First-principles data

Within r2SCAN+D3(BJ)-ATM, ZrTi2Se6 (R-3) is found to have a near-Fermi-level density of states (DOS, window half-width ≈ 0.2 eV) of 0.113 states/eV per atom.

Within AM05, Cu₂Si (P6̄2m) (cell parameters taken from Pd₂Si) is found to have a near-Fermi-level density of states (DOS, window half-width ≈ 0.2 eV) of 0.424 states/eV per atom.

Within rev-vdW-DF2, CuIrHf (Cmcm) ((010) biaxial strain, ε = -2.25%) is found to have a near-Fermi-level density of states (DOS, window half-width ≈ 0.2 eV) of 0.505 states/eV per atom, an energy difference ΔE with respect to the unstrained lattice of 14.21 meV per atom and an average in-plane stress (tensile positive) of -6.470 GPa.

Within GGA-PBEsol, Ag3Ga (Pm-3m) (+1.6% biaxial strain in the (111) plane) is found to have a near-Fermi-level density of states (DOS, window half-width ≈ 0.2 eV) of 0.315 states/eV per atom, an average band velocity magnitude at EF of 11.22 10⁵ m/s, an energy difference ΔE with respect to the unstrained lattice of 4.445 meV per atom and an average in-plane stress (tensile positive) of 2.324 GPa.

Within rMS-RPBEl, cubic perovskite NbBaO₃ (at 10 gigapascals) is found to have a near-Fermi-level density of states (DOS, window half-width ≈ 0.2 eV) of 0.233 states/eV per atom.

Within r2SCAN-L, InAgAuNi (I4̄m2) is found to have a near-Fermi-level density of states (DOS, window half-width ≈ 0.2 eV) of 0.493 states/eV per atom and an average band velocity magnitude at EF of 6.808 10⁵ m/s.

face-centered cubic Ir ((111) biaxial strain, ε = -0.8%) was studied in HSEsol, where its near-Fermi-level density of states (DOS, window half-width ≈ 0.2 eV) equals 0.702 states/eV per atom and its average band velocity magnitude at EF equals 9.720 10⁵ m/s.

Within GGA-PBEsol, In₂CO (R3̄m) is found to have a near-Fermi-level density of states (DOS, window half-width ≈ 0.2 eV) of 0.139 states/eV per atom, a Hill shear modulus of 42.92 GPa, a VRH-averaged elastic modulus E of 116.1 GPa, a single-crystal elastic constant C11 of 202.4 GPa, a single-crystal elastic constant C12 of 106.2 GPa and a single-crystal elastic constant C13 of 79.62 GPa.

Al₂Ga₂N₃As (P3m1) (at 10 gigapascals) was studied in HSE06 hybrid DFT, where its near-Fermi-level density of states (DOS, window half-width ≈ 0.2 eV) equals 0.074 states/eV per atom.

CuAgTi₂ (P4mm) was studied in r2SCAN meta-GGA, where its near-Fermi-level density of states (DOS, window half-width ≈ 0.2 eV) equals 0.563 states/eV per atom and its average band velocity magnitude at EF equals 3.859 10⁵ m/s.

Within HSE06 hybrid DFT, ZnLaGe₃ (I4̄m2) is found to have a near-Fermi-level density of states (DOS, window half-width ≈ 0.2 eV) of 0.312 states/eV per atom.

Within r2SCAN meta-GGA, AgTiZr₂ (P4/mmm) (cell parameters taken from Zr₂TiCu) is found to have a near-Fermi-level density of states (DOS, window half-width ≈ 0.2 eV) of 0.788 states/eV per atom.

Within OFR2, GaZrSc₂ (Pmm2) is found to have a near-Fermi-level density of states (DOS, window half-width ≈ 0.2 eV) of 0.893 states/eV per atom and an average band velocity magnitude at EF of 2.492 10⁵ m/s.

Within BEEF-vdW, GaAlZn₄Ba₂Ge₂ (Amm2) is found to have a near-Fermi-level density of states (DOS, window half-width ≈ 0.2 eV) of 0.374 states/eV per atom.

Within r2SCAN meta-GGA, OsLaSi₃ (I4mm) ((001) biaxial strain, ε∥ = -3%, ε⊥ = 0) is found to have a near-Fermi-level density of states (DOS, window half-width ≈ 0.2 eV) of 0.346 states/eV per atom, an energy difference ΔE with respect to the unstrained lattice of 30.37 meV per atom and an average in-plane stress (tensile positive) of -9.498 GPa.

Within r2SCAN-L, Ni₃W (P6₃/mmc) is found to have a near-Fermi-level density of states (DOS, window half-width ≈ 0.2 eV) of 0.993 states/eV per atom.